## W2CuLaO8 (space group No. 2), ion: Cu, by: vacancy, directions: 1
r2SCAN (on a learned potential's structures, which DFT didn't relax again where its forces were small, with any size correction from that potential's own relaxations) results
V_Cu hopping barrier E_mig for the easiest percolating pathway: 1.20 eV